{"compound": "HfY₅N₆ (010)", "space_group": "C2/m", "system": "terminated by Y₂N₂ over YHfN₂", "method": "r²SCAN", "WF [eV]": 2.83}